formula	symmetry	method	result
SrHTe	#160	r2SCAN+rVV10	atomic volume 25 A^3/atom
HfTiFe4	F-43m	r2SCAN+SOC	hafnium orbital moment m_orb for S ∥ a -0.024 Bohr magnetons; titanium orbital moment m_orb for S ∥ a -0.028 Bohr magnetons; iron orbital moment m_orb for S ∥ a 0.039 Bohr magnetons
YNi12B6	Cmc21	DFT (r2SCAN)	Bader partial charge averaged over Y sites 1.87 e; Bader partial charge averaged over Ni sites -0.02 e; Bader partial charge averaged over B sites -0.28 e
Lu3IrO7	#11	hybrid DFT (HSE06)	computed electronic band gap 1.8 eV
MnMo2O8	#2	r2SCAN+U+rVV10 shifted to the HSE06 gap	n(0) 2.29; high-frequency dielectric constant 5.23; index of refraction n for 589 nm light 2.39; Δn(λ → ∞) 0.278; birefringence at 589 nm 0.325; Abbe no. 16
KNaTeO4	#11	DFT (r2SCAN)	Te–O nearest-neighbor distance 1.81 Å; Na–O nearest-neighbor distance 2.34 Å; K–O nearest-neighbor distance 2.62 Å
Cs2KRhF6	#225	DFT (r2SCAN)	Bader partial charge averaged over Cs sites 0.92 e; Bader partial charge averaged over K sites 0.89 e; Bader partial charge averaged over Rh sites 1.65 e; Bader partial charge averaged over F sites -0.73 e
KNaNpCl6	#163	r2SCAN+U	K 3p orbital occupancy per atom 6.0; occupied K 3p band centre relative to the VBM -11.46 eV; Np 6d orbital occupancy per atom 2.1; Np 5f orbital occupancy per atom 3.8; occupied Np 5f band centre relative to the VBM -0.73 eV; Cl 3p orbital occupancy per atom 5.4